Calculated properties

| compound | symmetry | functional | remark | energy of mixing from TlHSe and TlHTe in the P-1 structure [meV/atom] |
|---|---|---|---|---|
| Tl4H4TeSe3 | P1 | N12 | doubtful: it includes the strain energy of another functional's geometry | 3.691 |